First-principles data

compound	space group	theory	splitting of the top two valence bands [eV]
K2CaSnSe4	I-42m	r2SCAN+rVV10	0.05
C5H8BF3N2	P21/m	r2SCAN+rVV10	0.77